Computed values

Q: What does optB88-vdW//rev-vdW-DF2 give for the reaction EtCpH* → (EtCp)* + H* on Ru/Si-terminated CsCl-type RuSi(110) (EtCpH: 1-ethylcyclopentadiene) (remark: the same calculation in rev-vdW-DF2 missed its lab check)?
A: The activation energy (Ea) relative to the adsorbed reactant state is 0.89 eV and the apparent activation barrier, referenced to the gas-phase reactant is -0.45 eV.

Task: estimate the RPBE//rev-vdW-DF2 result for splitting of CCHCHC(C)CHC* into co-products CCHCHCC* and CHC* on the (211) face of rhodium.
Answer: activation energy (Ea) relative to the adsorbed reactant state 1.20 eV